According to TM, tetragonal Y2Mn3CoPb4 (No. 115) (remark: not the ground state; doubtful) has an electronic density of states near the Fermi level (within about 0.2 eV) of 0.833 states/eV per atom, a near-EF spin polarization of -13.52 % and a maximum spin magnetic moment on a single atom of 3.729 μ_B.